rhombohedral Mg2IrAl3 in R-3m by r2SCAN -> absorptive part of the interband relative permittivity at 0.5 eV 50, absorptive part of the interband relative permittivity at 0.75 eV 30, absorptive part of the interband relative permittivity at 1 eV 30, absorptive part of the interband relative permittivity at 1.25 eV 33, absorptive part of the interband relative permittivity at 1.5 eV 31, absorptive part of the interband relative permittivity at 2 eV 26
tetragonal Sr2Rh6As5 in I4/mmm by r2SCAN -> unscreened Drude plasma frequency ħω_p 3.39 eV, minimum unscreened ħω_p over polarizations 2.66 eV, first (lowest) plasmon energy 16.23 eV, solar absorptance at zero transmittance 47 %, visible light transmission (VLT) through a 10 nm film 29 %, energy width ΔE of the hyperbolic window 0.00 eV